First-principles data

r2SCAN+U+rVV10 gives RbTlFeCl<sub>4</sub> in P-1 an occupied Fe 3d band center relative to the valence band maximum of -3.60 eV, a Cl 3p orbital occupancy per atom of 5.6 and an occupied Cl 3p band center relative to the valence band maximum of -2.56 eV.
r2SCAN+U+rVV10 gives RbBiMnI<sub>6</sub> in P312 an occupied Mn 3d band center relative to the valence band maximum of -3.52 eV, an I 5p orbital occupancy per atom of 5.4 and an occupied I 5p band center relative to the valence band maximum of -1.28 eV.
r2SCAN+rVV10 gives BiTeBr in P6<sub>3</sub>mc an occupied Te 5p band center relative to the valence band maximum of -1.84 eV, a Br 4p orbital occupancy per atom of 5.4 and an occupied Br 4p band center relative to the valence band maximum of -2.48 eV.
r2SCAN+rVV10 gives KSbCl<sub>6</sub> in C2/c an occupied Cl 3p band center relative to the valence band maximum of -1.29 eV.